First-principles data

Within r2SCAN, La_Al in Al3Sc (space group #221) is found to have a Bader charge of La of 0.34 e, a magnetic moment of La of 0.0 μB, a relaxation volume of 25.9 Å³, a shortest La-Al distance of 2.94 Å and a shortest La-Sc distance of 3.03 Å.
An O atom (bonded to 2 In and 2 Ga; 3.47 Å from the defect) at interstitial H (charge -1; as a hydroxyl; nearest metals Ga at 2.4 Å, In at 2.6 Å, In at 2.6 Å, Zn at 3.0 Å and Ga at 3.2 Å) in InGaZnO4 (amorphous, quench rate = 270 K/ps) was studied in r2SCAN (remark: such values missed their lab check; a learned potential made the glass; it may ionize in a larger cell; metals trap two of the electrons, and in HSE06 such forms are almost never as stable as charge +1; includes a lasting rearrangement of the glass; the sign means little, as η is near 1), where its quadrupole coupling C_Q of ¹⁷O equals -2.75 MHz and its field-gradient asymmetry η equals 1.
Dissolved Pt in TiN (space group #225) (rich limits from the elemental reference phases or the onset of spontaneous vacancy formation, neglecting secondary compound phases) was studied in RPBE on r²SCAN geometries (remark: not checked against measurements), where its equilibrium activation energy of diffusion as an interstitial, from its most stable site (Ti-rich) equals 6.83 eV and its equilibrium activation energy of diffusion as an interstitial, from its most stable site (N-rich) equals 6.61 eV.
The reaction Si-O + NH3 → Si-NH2 + H-O of one molecule with one Si-O bond in amorphous Al2SiO5 network (for one 1.57 Å Si–O bond chosen for a low-energy transition state, attacked Si bonded to 4 O, leaving O bonded to 1 Si and 1 Al with a bond angle of 147°) was studied in transition-state theory on r²SCAN+rVV10 (remark: not checked against measurements; a learned potential made the glass; other bonds change too; may be several orders of magnitude too high; the search is unsure in glasses with a metal; includes the molecule's move from another atom, where it may react more easily; the attacked bond doesn't fully break; no tunnelling or back reaction), where its log10 of the rate constant in s⁻¹ (once the molecule is beside the bond, 25 °C) equals -10.9.